Calculated properties

AlSn$_{3}$Sr$_{4}$ (space group Pmm2, no. 25)
functional: r2SCAN
imaginary part of the interband dielectric function at 3 eV: 11
imaginary part of the interband dielectric function at 5 eV: 5.4

AgCr$_{4}$GaS$_{8}$ (space group F$\bar{4}$3m, no. 216)
functional: r2SCAN
occupation n_4d per Ag atom: 9.7
centroid of the occupied Ag 4d PDOS (E$_{VBM}$ = 0): -3.32 eV
occupation n_4s per Ga atom: 1.0
centroid of the occupied Ga 4s PDOS (E$_{VBM}$ = 0): -8.04 eV
occupation n_4p per Ga atom: 1.6
occupation n_3d per Cr atom: 4.7